Computed values

formula; system; theory; remark; highest harmonic wavenumber of H [cm-1]; Bader charge of H [e]
H at an interstitial site in amorphous Sn-Zn oxide (Sn:Zn = 2:1 at. ratio); charge state -1, H bonded to Sn (1.74 Å) and Zn (2.03 Å), closest O 2.40 Å away from H; r2SCAN meta-GGA; "a learned potential made the glass; this method's wavenumbers just missed their lab check"; 1764; -0.40
H at an interstitial site in amorphous In-Mg oxide (In:Mg = 5:1 at. ratio); defect charge -1, H bridging two In at 1.87 and 2.11 Å, H to nearest O 2.56 Å; r2SCAN meta-GGA; "a learned potential made the glass; this method's wavenumbers just missed their lab check"; 1329; -0.46
substitutional hydrogen on an oxygen site (H_O) in amorphous SnO2; q = -1, d(H–Sn) = 1.80 Å, d_min(H···O) = 2.54 Å; r2SCAN meta-GGA; "a learned potential made the glass; this method's wavenumbers just missed their lab check"; 1489; -0.45
V_O containing one H in amorphous In_3Hf_1Zn_2O_x; defect charge +1, H bridging two In at 1.74 and 2.31 Å, H to nearest O 2.83 Å; r2SCAN meta-GGA; "a learned potential made the glass; this method's wavenumbers just missed their lab check"; 1660; -0.39